Calculated properties

InP, (001) in-plane biaxial strain of +2% by GFN1-xTB (tight binding) => ΔE vs. the undeformed cell 5.019 meV per atom, direction-averaged in-plane stress σ_ip (positive for tension) 1.502 GPa
MoN₂Zr (space group P-6m2), +1.5% (0001) biaxial strain, out-of-plane dimension fixed by PET-MAD-S 1.6 (machine-learned potential) => ΔE vs. the undeformed cell 8.787 meV per atom, direction-averaged in-plane stress σ_ip (positive for tension) 8.331 GPa
ordered Ga₀.₄Al₀.₆Sb (space group Imm2), (100) in-plane biaxial strain of -2.25% by PET-OMAD-S+D3(BJ) (machine-learned potential) => ΔE vs. the undeformed cell 9.610 meV per atom, direction-averaged in-plane stress σ_ip (positive for tension) -2.433 GPa
cubic GaN, +3% uniaxial deformation along [111], cell otherwise fixed by Tersoff (force field) => ΔE vs. the undeformed cell 11.72 meV per atom, uniaxial normal stress (compression negative) 10.80 GPa
ordered Mg₀.₆Zn₀.₄O (space group C2/m), -3% uniaxial deformation along [001] by SevenNet-l3i5 (machine-learned potential) => ΔE vs. the undeformed cell 6.707 meV per atom, uniaxial normal stress (compression negative) -7.126 GPa
AlN₄Sc₂Y (space group C2/m), (100) in-plane biaxial strain of +2% by PET-OMat-S (machine-learned potential) => ΔE vs. the undeformed cell 11.29 meV per atom, direction-averaged in-plane stress σ_ip (positive for tension) 7.411 GPa
Au2Pb (space group Fd-3m), +1% biaxial strain in the (001) plane by EAM (force field) => ΔE vs. the undeformed cell 1.166 meV per atom, direction-averaged in-plane stress σ_ip (positive for tension) 0.876 GPa
Cs6OCl4 (space group R-3c), -2% biaxial strain in the (0001) plane by MACE-MPA-0 (machine-learned potential) => ΔE vs. the undeformed cell 2.487 meV per atom, direction-averaged in-plane stress σ_ip (positive for tension) -0.500 GPa
ordered Mo₀.₂₅W₀.₇₅Se₂, 2D slab, +1% equibiaxial in-plane strain by Stillinger-Weber (force field) => ΔE vs. the undeformed cell 2.879 meV per atom, average in-plane stress σ_2D (+ tensile, − compressive) 1.443 N/m
Hf₃N₅TiZr (space group Imm2), shear strain of +2.25% between the [010] and [100] directions by PET-OMAD-S (machine-learned potential) => ΔE vs. the undeformed cell 1.793 meV per atom, σ_shear 2.328 GPa
Fe2CoPd (space group P4/mmm), -3.6% uniaxial strain along [001], other dimensions held by EAM (force field) => ΔE vs. the undeformed cell 7.404 meV per atom, uniaxial normal stress (compression negative) -5.237 GPa
AgLi5AlSn (space group R3m), -1.6% uniaxial strain along [0001] by PET-OMAD-S (machine-learned potential) => ΔE vs. the undeformed cell 1.212 meV per atom, uniaxial normal stress (compression negative) -1.468 GPa
Br₃Cr, 2D slab, +1.5% equibiaxial in-plane strain by MACE-MPA-0 (machine-learned potential) => ΔE vs. the undeformed cell 2.753 meV per atom, average in-plane stress σ_2D (+ tensile, − compressive) 0.624 N/m
Pt2SSe3, sheet, +1.2% biaxial strain in its plane by DFT (PBE) => ΔE vs. the undeformed cell 3.305 meV per atom, average in-plane stress σ_2D (+ tensile, − compressive) 1.110 N/m
yavapaiite-type BaMoO₈P₂, (001) in-plane biaxial strain of +1.6% by PET-OMat-S (machine-learned potential) => ΔE vs. the undeformed cell 3.027 meV per atom, direction-averaged in-plane stress σ_ip (positive for tension) 2.004 GPa
ordered CsCl₀.₅Br₀.₅ (space group P4/mmm), (001) in-plane biaxial strain of +3.6% by PET-OMAD-S (machine-learned potential) => ΔE vs. the undeformed cell 10.12 meV per atom, direction-averaged in-plane stress σ_ip (positive for tension) 1.201 GPa
MgZn2S3 (space group Cc), +3.6% shear strain between [001] and [010] by SevenNet-l3i5 (machine-learned potential) => ΔE vs. the undeformed cell 2.486 meV per atom, σ_shear 1.045 GPa
Ta3Nb4Ru7 (space group P4mm), +1.5% biaxial strain in the (001) plane by PET-OMat-S (machine-learned potential) => ΔE vs. the undeformed cell 5.530 meV per atom, direction-averaged in-plane stress σ_ip (positive for tension) 3.644 GPa
Li₂NbO₆Ta (space group R-3), -3% uniaxial deformation along [11-20] by DFT (PBE) => ΔE vs. the undeformed cell 7.087 meV per atom, uniaxial normal stress (compression negative) -6.609 GPa
cubic BaTiO3 (space group Pm-3m), +2.4% biaxial strain in the (001) plane, other dimensions held by rigid-ion Morse (force field) => ΔE vs. the undeformed cell 15.17 meV per atom, direction-averaged in-plane stress σ_ip (positive for tension) 7.402 GPa
antiperovskite Ca3SnO (space group Pm-3m), +1.5% biaxial strain in the (001) plane by DFT (PBE) => ΔE vs. the undeformed cell 3.431 meV per atom, direction-averaged in-plane stress σ_ip (positive for tension) 1.606 GPa
Co₆NiPd (space group Pm), (001) in-plane biaxial strain of -4.5% by EAM (force field) => ΔE vs. the undeformed cell 59.36 meV per atom, direction-averaged in-plane stress σ_ip (positive for tension) -20.33 GPa
ordered Ge₀.₇₅Sn₀.₂₅ (space group P-3m1), +1.6% (0001) biaxial strain, out-of-plane dimension fixed by SevenNet-l3i5 (machine-learned potential) => ΔE vs. the undeformed cell 4.769 meV per atom, direction-averaged in-plane stress σ_ip (positive for tension) 1.747 GPa
ordered Hf₀.₂₅Ti₀.₇₅Si (space group P2₁/m), (001) in-plane biaxial strain of -1.5% by MACE-MPA-0 (machine-learned potential) => ΔE vs. the undeformed cell 7.045 meV per atom, direction-averaged in-plane stress σ_ip (positive for tension) -4.966 GPa